Computed values

Se for Si in plane 2 (site 1, with 1 Ti and 4 Si as neighbours) at a contact of amorphous Ti0.50Si0.50 on Si, wide sample 1 was studied in PET-MAD (a learned potential, unrelaxed), where its energy of segregation from the bulk equals -0.407 eV.
the S-doped Cu Σ11(113) GB (tight substitutional site) was studied in r²SCAN (VASP, on a learned potential's structure, coarse mesh), where its per-defect segregation energy equals -0.141 eV.
Within ωB97M-V (PySCF, def2-TZVPD), COF2 leaving H2(H3C)Si-OCF3 is found to have an activation energy of 1.380 eV and an E_rxn of -0.007 eV.
the Ge/amorphous Ti0.50Ge0.50 interface (sample 1) with S in place of Ge at site 4 of layer 2 (neighboring atoms: 1 Ti and 4 Ge) was studied in r²SCAN (VASP, relaxed), where its energy of segregation from the bulk equals -1.50 eV, its shift in the Schottky barrier for electrons equals -0.285 eV and its change in volume relative to the undoped structure equals 0.0693 Å3.
B substituting for Si in plane 3 (site 1, 4 Si neighbors) at the a-Ti0.50Si0.50/Si interface, sample 21 was studied in r²SCAN (our DFT code, unrelaxed), where its energy of segregation from the bulk equals -0.354 eV and its shift in the Schottky barrier for electrons equals 0.641 eV.
the insertion of BF into H3Si-SiH2Cl was studied in CCSD(T) at the basis limit, where its insertion barrier ΔE‡ equals 87.46 kJ/mol, its ΔE of reaction equals -138.32 kJ/mol and its singlet-triplet energy difference of the attacking reactant equals 352.78 kJ/mol.
S hopping along Si⁰-Si²⁺-O at a Si(001)/SiO2 interface, model B (entry 55: Si-Si 2.36 Å, Si-O-Si 153°) at -1.5% strain was studied in hybrid DFT (HSE06), where its ΔE of the hop equals 2.19 eV and its activation energy for migration equals 3.25 eV.
Within OrbMol (a learned potential, on PBE0 structures), the insertion CF(OCH3) + H3Si–SbH2 → H3Si–CF(OCH3)–SbH2 is found to have a binding energy of the pre-reaction complex of 12.37 kJ/mol, an insertion barrier ΔE‡ of 48.63 kJ/mol and a ΔE of reaction of -120.34 kJ/mol.
substitutional S on Si site 1 (3 Ge and 1 Si neighbors) in layer 2 of the a-Ti0.50(Si,Ge)0.50/Si0.5Ge0.5 interface (sample 11) was studied in a tunnelling model on r²SCAN (our DFT code, unrelaxed), where its log10(contact resistivity in ohm-cm²) equals -9.43.
Within PET-MAD (a learned potential), a Σ13(510) grain boundary in Cu, second form is found to have a boundary energy γ of 1.04 J/m2 and a grain boundary expansion of 0.318 angstrom.
the Σ5(310) grain boundary of Mo doped interstitially with C at site 1 was studied in LDA (CP2K, unrelaxed, minimal basis), where its area-specific resistance equals 0.6867 fΩ m².
In substituting for Si in plane 3 (site 2, 4 Si neighbors) at the a-Ti0.50Si0.50/Si interface, sample 17 was studied in a tunnelling model on r²SCAN (VASP, relaxed, spin orbit: False), where its log10(contact resistivity in ohm-cm²) equals -9.16.
Within PET-MAD (a learned potential), chemisorbed O on 1 ML Pt/Ru(0001) after dosing 1 L of O2 at 350 K is found to have an incremental adsorption energy per atom for the last O atoms of -0.983 eV and an average E_ads of O of -1.44 eV.
a Σ13(320) boundary in iridium decorated with chlorine at interstitial void 1 was studied in PET-MAD (a learned potential), where its per-defect segregation energy equals -2.42 eV and its grain boundary expansion equals 1.03 angstrom.
Al substituting for Si in plane 2 (site 1, 4 Si neighbors) at the a-Mo0.33Si0.67/Si interface, sample 1 was studied in r²SCAN (VASP, relaxed, force limit: 0.01), where its energy of segregation from the bulk equals -0.731 eV, its shift in the Schottky barrier for electrons equals 0.261 eV and its change in volume relative to the undoped structure equals 1.98 Å3.
Within PET-MAD (a learned potential), the C-doped Ru (10-11) grain boundary (dopant at interstitial position 1, cell enlarged 2-fold) is found to have a per-defect segregation energy of -0.445 eV, a boundary energy γ of 0.128 J/m2 and a grain boundary expansion of 0.238 angstrom.
S hopping along Ge(for Si²⁺)-Te(for O)-Si³⁺ at a Si(111)/SiO2 interface, model C (across 45: Si-O-Si 164°) was studied in PET-MAD (a learned potential), where its ΔE of the hop equals 0.107 eV and its activation energy for migration equals 0.219 eV.
the Ir Σ11(113) grain boundary with H at interstitial site 1 was studied in LDA (SIESTA, unrelaxed, minimal basis), where its area-specific resistance equals 0.1906 fΩ m².
chemisorbed oxygen on Zn/Al(111) capped with one monolayer of Al (+2% strain) was studied in the mean of r²SCAN and BEEF-vdW, where its O adatom adsorption energy (1/4 ML) equals -4.62 eV, its work-function change Δφ at 1/4 monolayer equals 0.12 eV and its energy change on swapping the surface and subsurface layers under oxygen equals 1.0 eV per atom.
Sb replacing Si in atomic layer 4 of the interface between amorphous Ti0.50(Si,Ge)0.50 and Si0.5Ge0.5 (site 1, coordinated to 1 Ge and 3 Si, wide sample 6) was studied in HSE06 + SOC, where its energy of segregation from the bulk equals -0.755 eV and its shift in the Schottky barrier for electrons equals -0.468 eV.
Within LDA (SIESTA, unrelaxed, basis: double-ζ polarised), a Σ3(111) grain boundary in Co with its tight atom taken out, in a 6-fold cell is found to have an area-specific resistance of 0.3753 fΩ m².
the O–Si(IV)–O route for oxygen transport in non-crystalline SiO2 (structure C, around site 60, 131° and 129° Si–O–Si linkages) was studied in HSE06 (VASP, on a learned potential's structure), where its formation energy (reference: atom in c-Si) equals 4.35 eV and its activation energy for migration equals 2.96 eV.
a Σ5(310) molybdenum grain boundary with carbon segregated to both interstitial site 1 and the compressed substitutional site, and oxygen to interstitial site 2 was studied in PET-MAD (a learned potential), where its per-defect segregation energy equals -1.82 eV and its grain boundary expansion equals 1.48 angstrom.
Within r²SCAN (VASP, relaxed), B substituting for Si in plane 4 (site 2, 4 Si neighbors) at the a-Co0.50Si0.50/Si interface, sample 1 is found to have an energy of segregation from the bulk of -0.158 eV, a shift in the Schottky barrier for electrons of 0.416 eV and a change in volume relative to the undoped structure of -10.8 Å3.
Within r²SCAN (our DFT code, relaxing), the Σ9(221) Cu GB co-doped with C at interstitial positions 1 and 3 and with O and S replacing Cu at the loose and tight sites, respectively is found to have a per-defect segregation energy of -0.679 eV, a boundary energy γ of -1.39 J/m2, a grain boundary expansion of 2.32 angstrom and an area-specific resistance of 1.802 fΩ m².
a Σ3(112) grain boundary in W with Si for its tight atom was studied in LDA (SIESTA, unrelaxed, basis: double-ζ polarised, transmission mesh ang: 120), where its area-specific resistance equals 1.949 fΩ m².
the Si(0)-Si(III)-O hop of B at the interface between (110)-oriented silicon and SiO2 (structural model E, entry 2, 2.30 Å Si-Si bond, 121° Si-O-Si angle, system charge +1) was studied in HSE06 (CP2K, on a learned potential's structure), where its ΔE of the hop equals 0.326 eV and its activation energy for migration equals 1.70 eV.
the Cu Σ13(510) GB with interstitial C at site 1 and substitutional C at the large-volume site was studied in PET-MAD (a learned potential), where its per-defect segregation energy equals -0.955 eV, its boundary energy γ equals -0.00990 J/m2 and its grain boundary expansion equals 0.818 angstrom.
Within r²SCAN (VASP, relaxed), As substituting for Si in plane 2 (site 1, 4 Si neighbors) at the a-Ti0.33Si0.67/Si interface, sample 1 is found to have an energy of segregation from the bulk of -0.658 eV, a shift in the Schottky barrier for electrons of -0.271 eV and a change in volume relative to the undoped structure of 1.92 Å3.
O2 on a Rh monolayer on Au(111) with 3/8 ML of preadsorbed O away from the pair was studied in PET-MAD (a learned potential), where its E_a for O2 dissociation equals 0.00 eV and its energy of dissociative adsorption of O2 equals -6.42 eV.
Within r²SCAN (our DFT code, relaxing), the Co Σ11(113) grain boundary with H at interstitial site 1 is found to have a per-defect segregation energy of -0.108 eV, a boundary energy γ of 0.386 J/m2, a grain boundary expansion of 0.161 angstrom and an area-specific resistance of 0.4935 fΩ m².
As for Si in plane 3 (site 3, with 4 Si as neighbours) at a contact of amorphous Y0.33Si0.67 on Si, sample 4 was studied in a tunnelling model on r²SCAN (VASP, relaxed), where its log10(contact resistivity in ohm-cm²) equals -9.41.